Within PBE0-D3(BJ)//ωB97X-D3(BJ), the gas-phase ion-pair formation e⁻ + WO2H(OiPr) → WO2(OiPr)⁺ + H⁻ + e⁻ (remark: not checked against measurements) is found to have a thermochemical threshold at 0 K of 11.28 eV.
Within rev-vdW-DF2 on r2SCAN+rVV10 geometries, one Re atom on a free-standing graphene monolayer with a divacancy and 4 substitutional N at its rim (remark: not checked against measurements; leaving the opening costs more) is found to have a permeation barrier across the sheet, referenced to the landing site of 0.09 eV.